1. ordered Mg0.5Zn0.5S in I-42d, +3% uniaxial strain along [110]: r²SCAN lowest optical phonon at the zone centre (negative if imaginary) 105.0 cm⁻¹
2. CuAu-ordered CuInS2 in P-4m2, +3% biaxial strain in the (110) plane: LC-ωPBE computed smallest direct gap 6.135 eV, energy relative to the unstrained cell 8.835 meV/atom, mean in-plane stress, positive in tension 2.234 GPa; vs observed: unstrained CuInS2 (chalcopyrite, I-42d): band gap = 1.5 eV (298 K)
3. La1 O3 Sc1 in C2/c: MACE-MPA-0 (machine-learned potential) formation energy -3.67 eV per atom
4. As3 In5 N2 in Imm2: HSE06 volume 22.4 Å³ per atom
5. NbW4Mo in C2/m, -1.5% uniaxial strain along [010]: MACE-MPA-0 (machine-learned potential) (remark: without LO-TO splitting) highest zone-center phonon 262 cm⁻¹
6. O11 Sb2 Ti4 in C2/m: HSE06 mean distance from the Sb site to its 5 nearest neighbours 2.272 Å
7. C4 S6 in P21/c: SevenNet-0+D3(BJ) (machine-learned potential) formation energy 0.17 eV per atom
8. Au2 Pt1 in Immm: MACE-MPA-0 (machine-learned potential) (remark: without LO-TO splitting) highest zone-center phonon 126 cm⁻¹